First-principles data

Task: estimate the SevenNet-0 (machine-learned potential) result for Ba3In2As3P in Cm, No. 8.
Answer: average volume per atom 31.8 A^3/atom

Q: What does r²SCAN+D3(BJ) give for NbPo2H in R3m, No. 160?
A: The average volume per atom is 21.9 A^3/atom.

Q: What does HSE06 give for InGa3Al4Sb8 in C2, No. 5?
A: The average volume per atom is 29.9 A^3/atom.

Task: estimate the r2SCAN result for MgScGa in P-62m, No. 189.
Answer: average volume per atom 19.9 A^3/atom